crystal & case & functional & remark & transition-state interatomic distance of the Ti–Cl bond broken in the reaction [Å] & lower bound on the magnitude of the imaginary frequency at the transition state [cm-1] \\
\hline
0.25 ML O(hcp)/Ru(0001) in the (2×2) phase & reaction TiCl4 → TiCl3* + Cl* (dissociative adsorption), A = 1.01 nm² per surface cell & r²SCAN+rVV10 & the saddle may be that of another motion & 3.91 & 68 \\